{"formula": "In2Ga2N3As", "sg": "Pmm2", "xc": "DFT (r2SCAN)", "crystallographic density Dx [g/cm3]": 6.354, "mean distance to the closest neighbouring atom [angstrom]": 2.099, "length of lattice vector a [angstrom]": 3.479, "b [angstrom]": 3.609, "lattice parameter c [angstrom]": 10.12, "Ga-site bond distance averaged over the first neighbor shell [angstrom]": 2.019}